{"formula": "PbTiSnO6", "sg": "P2_1/c", "xc": "r2SCAN+rVV10", "density ρ [g/cm3]": 7.38, "signed distance to the hull of all other phases (positive above) [meV per atom]": 16, "cohesive energy per atom [eV per atom]": 5.28}
{"formula": "La5Si3O13", "sg": "P6_3/m", "xc": "DFT (r2SCAN)", "density ρ [g/cm3]": 5.47, "signed distance to the hull of all other phases (positive above) [meV per atom]": 49, "cohesive energy per atom [eV per atom]": 6.86}
{"formula": "Ni2InSn2Sb", "sg": "R-3m", "xc": "DFT-PBEsol", "density ρ [g/cm3]": 8.26, "signed distance to the hull of all other phases (positive above) [meV per atom]": 43, "electronic density of states at the Fermi level N(E_F) [per eV per atom]": 0.47}
{"formula": "BaSrBiInS5", "sg": "Cmc2_1", "xc": "r2SCAN+rVV10", "density ρ [g/cm3]": 5.02, "signed distance to the hull of all other phases (positive above) [meV per atom]": 2, "cohesive energy per atom [eV per atom]": 4.24}
{"formula": "Zr24AsO47", "sg": "P1", "xc": "DFT-PBEsol", "density ρ [g/cm3]": 5.94, "signed distance to the hull of all other phases (positive above) [meV per atom]": 57}
{"formula": "Ca2WO5", "sg": "P2_1/c", "xc": "DFT (r2SCAN)", "density ρ [g/cm3]": 5.56, "signed distance to the hull of all other phases (positive above) [meV per atom]": 41, "cohesive energy per atom [eV per atom]": 6.25}
{"formula": "RuPdZn6", "sg": "Fm-3m", "xc": "DFT (r2SCAN)", "density ρ [g/cm3]": 9.14, "signed distance to the hull of all other phases (positive above) [meV per atom]": 3, "cohesive energy per atom [eV per atom]": 2.68, "electronic density of states at the Fermi level N(E_F) [per eV per atom]": 0.44}
{"formula": "LiCaPtIn", "sg": "Cmc2_1", "xc": "DFT (r2SCAN)", "density ρ [g/cm3]": 6.81, "cohesive energy per atom [eV per atom]": 3.67, "electronic density of states at the Fermi level N(E_F) [per eV per atom]": 0.504}